{"formula": "NbSiC2", "sg": "R3m", "case": "(11-20) surface, 9.6 Å film", "xc": "SevenNet-l3i5 (machine-learned potential)", "specific surface energy [J m⁻²]": 1.64}
{"formula": "rock-salt AlAs", "sg": "Fm-3m", "case": "Si substituting for Al, 1 in 16", "xc": "DFT-r2SCAN", "substitutional energy [eV]": 1.05}
{"formula": "ordered Zn0.75Cd0.25O", "sg": "P-43m, cubic", "xc": "DFT-HSE06", "remark": "doubtful: it includes the strain energy of another functional's geometry", "energy relative to the composition-weighted average of ZnO and CdO in their F-43m forms [meV per atom]": 25.56}
{"formula": "Ag2SrO2", "sg": "I4_1/amd, tetragonal", "xc": "DFT-PBE", "hole conductivity effective mass (directional harmonic mean) [m_0]": 0.507}
{"formula": "Al3La3N2O6", "sg": "Cm, monoclinic", "case": "neutral lanthanum-on-aluminum antisite defect (La_Al) (3-fold site), vs. pure elements, 28 atoms/cell", "xc": "DFT-r2SCAN", "remark": "doubtful: it includes the strain energy of another functional's geometry", "ΔEf [eV]": -0.42}
{"formula": "Bi3Pt2Sb", "sg": "R-3, rhombohedral", "xc": "DFT-PBEsol", "average volume per atom [Å3/atom]": 24.6}
{"formula": "GaInPSb (11-20) surface", "sg": "P3m1, trigonal", "case": "thickness t = 6.3 Å", "xc": "PET-OMAD-S (machine-learned potential)", "specific surface energy [J m⁻²]": 0.36}
{"formula": "Ru2TaTi (100) surface", "sg": "Pmma, orthorhombic", "case": "thickness t = 8.9 Å", "xc": "DFT-PBE", "specific surface energy [J m⁻²]": 2.18}
{"formula": "Fe2YSi2 (100) surface", "sg": "I4/mmm, tetragonal", "case": "thickness t = 3.9 Å", "xc": "SevenNet-l3i5 (machine-learned potential)", "specific surface energy [J m⁻²]": 1.91}
{"formula": "Sn3Si2C4Ge", "sg": "P1, triclinic", "xc": "DFT-PBE", "formation enthalpy [eV atom⁻¹]": 0.48}
{"formula": "W3Se5S", "case": "sheet", "xc": "SCAN", "remark": "doubtful", "E_vac − E_CBM [eV]": 3.77}
{"formula": "Ga2Tl2SeTe2S", "sg": "Pm, monoclinic", "xc": "DFT-PBEsol", "average volume per atom [Å3/atom]": 27.0}
{"formula": "4Ha-niobium diselenide", "xc": "optB88-vdW", "remark": "doubtful", "density of states N(E) averaged over approximately EF ± 0.4 eV [states/eV per atom]": 0.714}
{"formula": "alpha-lithium oxide (110) surface", "case": "thickness t = 11.5 Å", "xc": "PBE+D3(BJ)", "ionisation energy [eV]": 4.85}
{"formula": "WN (tungsten mononitride)", "sg": "P6_3mc, hexagonal", "case": "(10-10) facet, thickness t = 5.0 Å", "xc": "DFT-PBEsol", "specific surface energy [J m⁻²]": 1.40}
{"formula": "SnHfO4", "sg": "P2_1/m, monoclinic", "xc": "DFT-PBEsol", "remark": "doubtful: it relaxed to a cell whose proportions differ from the given one's by over 8%", "formation enthalpy [eV atom⁻¹]": -2.57}